Calculated properties

With r²SCAN, we obtain for the (110) surface of Ti3Ni2 in P4/mmm (8.4 Å film) a mean distance to the nearest neighbour of 2.462 Å, a distance between the film's outermost nuclei of 6.997 Å and a shortest distance between two atoms of 2.371 Å.
Calculations on the (001) monoclinic Bi2Rh surface (6.2-Å-thick slab) with r²SCAN+D3(BJ)-ATM yield a density of states within about 0.2 eV of the Fermi level of 0.396 states/eV per atom.
With PET-OMAD-S (machine-learned potential), we obtain for substitutional Na on the Ta site (NaTa) in D022 tantalum trialuminide (1-in-9 replacement) a substitution energy of 2.28 eV.
With HSE, we obtain for a (001) slab of cadmium hexafluorozirconate (CdZrF6) in Fm-3m, No. 225 (4.2-Å-thick slab) a mean distance to the nearest neighbour of 2.033 Å, a distance between the film's outermost nuclei of 3.867 Å and a shortest distance between two atoms of 1.933 Å.
Calculations on a neutral vacancy on the Cu sublattice (VCu) (10-fold site) in BiCu3Ba2O6 in P4/mmm, No. 123 (48-atom host supercell, chemical potentials taken from the elemental phases) with MACE-MPA-0 (machine-learned potential) yield a defect formation energy of 1.12 eV.
With r²SCAN, we obtain for a neutral P-on-Sb antisite (PSb) in La4SbP2Se in P2/m, No. 10 (32-atom host supercell, chemical potentials taken from the elemental phases) a defect formation energy of -0.70 eV.
With GGA-PBEsol, we obtain for Cs2SrZn2S4 in C2/m a shortest distance between two atoms of 2.269 Å.
With HSE, we obtain for Sc5InN6 in Pmmm a calculated widest gap near the Fermi level of 1.499 eV and a calculated gap between filled and empty levels of 1.499 eV.
With HSE06+D3, we obtain for Sb6Se6TeS2 in Cm, No. 8 a calculated band gap of 0.72 eV.
With DD-r²SCANH, we obtain for 2H-BaNiO3 in P63/mmc a calculated widest gap near the Fermi level of 3.607 eV and a calculated gap between filled and empty levels of 3.607 eV.
With PET-OMat-S (machine-learned potential), we obtain for Bi substituting for Te in K3TaSeTe3 in R3m (1 in 12) a substitution energy of 2.19 eV.
With r²SCAN, we obtain for a neutral Nb-on-Co antisite (NbCo) in NiCo4Nb in F-43m, No. 216 (24-site supercell) a density of states within about 0.4 eV of the Fermi level of 0.965 states/eV per atom, a spin polarisation near the Fermi level of -49.34 %, a net spin moment of the cell of 21.68 μB and a largest spin moment on one atom of 1.826 μB.
With HISS, we obtain for a (10-11) slab of lead hafnate (PbHfO3) in R-3, No. 148 (13.9-Å-thick slab) an electron affinity of 2.31 eV.
With GGA-PBEsol, we obtain for cerium gallate (CeGaO3) in R-3c, No. 167 a lattice constant a of 5.505 Å, a lattice constant c of 13.16 Å, a density of 7.435 g/cm³, a mean distance to the nearest neighbour of 2.048 Å and a mean distance from Ce to its 3 nearest neighbours of 2.359 Å. When CeGaO3 (perovskite) is measured, the density is 7.333 g/cm³ (from unit-cell volume).
Calculations on the (110) CuPd2Sc3 surface in P4/mmm, No. 123 (6.9-Å-thick slab) with GGA-PBEsol yield a work function of 3.61 eV.
Calculations on the (100) surface of Li2CdSiS4 in I-4 (14.0 Å film) with LDA (remark: doubtful: it includes the strain energy of another functional's geometry) yield a surface energy of 0.64 J/m².
Calculations on InGaAlP3 in Cc with LDA (remark: doubtful: it includes the strain energy of another functional's geometry) yield an energy of formation of -0.40 eV per atom.
Calculations on Au4BaAs2 in C2/m, No. 12 with GGA-PBEsol yield a density of states within about 0.2 eV of the Fermi level of 0.283 states/eV per atom.
With r²SCAN+D3(BJ), we obtain for As substituting for Te (site 2 of 2) in Ga8Te2Se5S in P1 (1 in 4) (remark: doubtful) a calculated widest gap near the Fermi level of 0.882 eV.
With GGA-PBEsol, we obtain for the (100) Rh3Ir surface in I4/mmm, No. 139 (5.7-Å-thick slab) a surface energy of 2.94 J/m².
Calculations on substitutional Al on the In site (AlIn) (next to 4 P) in Ga2In2P3As in Cm, No. 8 (1-in-8 replacement) with r²SCAN yield a lattice constant a of 14.99 Å, a lattice constant b of 4.023 Å, a lattice constant c of 6.968 Å, a mean distance from the doped site to its 4 nearest neighbours of 2.395 Å and a change in volume per atom of -1.489 %.
With MS-PBEl, we obtain for the (110) Pd4SiP surface in I41/amd, No. 141 (8.0-Å-thick slab) (remark: doubtful: it includes the strain energy of another functional's geometry) a surface energy of 0.99 J/m².
Calculations on a (100) slab of zirconium monosulfide (ZrS) in P4/nmm, No. 129 (12.5-Å-thick slab) with GGA-PBEsol yield a work function of 3.32 eV.
Calculations on the (110) Al2PdPtBa surface in Cmme, No. 67 (6.7-Å-thick slab) with MACE-MPA-0 (machine-learned potential) yield a surface energy of 0.77 J/m².